DFT results

NiAs-type vanadium phosphide was studied in PBE (remark: doubtful: it includes the strain energy of another functional's geometry), where its E_form equals -0.84 eV/atom. In the lab, VP (P63/mmc) shows a formation enthalpy of -255.2 kJ/mol (298 K).